Computed values

## cubic Sc2O3, Ta on the Sc site, 24d site, 6-fold O coordination, mean distance 2.12 Å
DFT-r2SCAN results
remark: this charge state isn't settled
distance from the Ta atom to its nearest neighbour, O (charge -2): 2.03 Å
displacement of the Ta atom from the lattice site (charge -2): 0.49 Å